Computed values

Formula & Space group & System & Theory & Remark & Overall reaction energy per atom removed [eV] \\
\hline
NiCl$_2$ in its bulk form & R-3m & etch reaction NiCl2(s) + 2 NH3(g) → NiCl2(NH3)2(g) & RPBE//r²SCAN+rVV10 & only r2SCAN+rVV10 has a lab check's verdict; another spin state is close in energy & -0.96 \\